Computed values

| compound | case | method | adsorption-induced vacuum level shift ΔE_vac (relative to the surface without adsorbate) [eV] |
|---|---|---|---|
| silanol-terminated SiO2 (α-cristobalite, (101) face) with 4.9 single ≡Si–OH sites per nm² | intact adsorbed Ta(OEt)5, surface coverage 0.61 nm⁻² | r2SCAN on r2SCAN+rVV10 geometries | -0.51 |